GaCd2CuSe4 (I-42m); r²SCAN; ΔH_f -0.65 eV/atom